According to GGA-PBE, Ta4IrB4 (C2/m) has an enthalpy of formation of -0.8 eV atom⁻¹.